{"formula": "dhcp Al", "sg": "P6₃/mmc, #194", "case": "(0001) facet, thickness t = 11.8 Å", "xc": "LDA", "remark": "doubtful: it includes the strain energy of another functional's geometry", "surface formation energy [J m⁻²]": 0.99, "lab value": "Al (fcc, Fm-3m): mean surface energy 1.1 J/m²"}
{"formula": "t-HfO₂", "case": "(1 0 0) facet, thickness t = 8.9 Å", "xc": "r2SCAN+D3(BJ)", "surface formation energy [J m⁻²]": 1.95}
{"formula": "Pt", "sg": "Fm-3m", "case": "(110) surface, 20.8 Å film", "xc": "PBEsol", "surface formation energy [J m⁻²]": 2.32, "lab value": "Pt (Fm-3m): mean surface energy 2.28 J/m² (solid at melting point)"}
{"formula": "ZnCdS₂", "sg": "P3m1, #156", "case": "(112̄0) facet, thickness t = 5.9 Å", "xc": "PBEsol", "surface formation energy [J m⁻²]": 0.42}